First-principles data

Within rev-vdW-DF2, PbZnSSe (No. 156) (+3% uniaxial strain along [0001], other dimensions held) is found to have an E$_{strained}$ − E$_{unstrained}$ of 0.545 meV/atom and an axial stress under uniaxial loading (tensile positive) of 0.363 GPa.